DFT results

GeClBr in C2/m, pressure: 1 GPa by r2SCAN+rVV10 (remark: without LO-TO splitting) => ω_max(Γ) 273 cm^-1
ScGaN2 in P2/m, -1.2% (100) biaxial strain by r²SCAN (remark: without LO-TO splitting) => ω_max(Γ) 723 cm^-1
LiFeF6 in P312 by MACE-MPA-0 (machine-learned potential) (remark: without LO-TO splitting) => ω_max(Γ) 492 cm^-1
TaIrCoNi in I-4m2 by PBEsol (remark: without LO-TO splitting) => ω_max(Γ) 204 cm^-1
Ga2GeSe in I-42d, pressure: 4 GPa by MACE-MPA-0+D3(BJ) (machine-learned potential) (remark: without LO-TO splitting) => ω_max(Γ) 291 cm^-1
Si2Ge3C in Imm2, +1% (001) biaxial strain by PBEsol (remark: without LO-TO splitting) => ω_max(Γ) 637 cm^-1
Sc2SiTe in R-3m, +2% biaxial strain in the (10-10) plane by PBEsol (remark: without LO-TO splitting) => ω_max(Γ) 320 cm^-1
Cu3TaSe2Te2 in Cmm2 by r²SCAN (remark: without LO-TO splitting) => ω_max(Γ) 275 cm^-1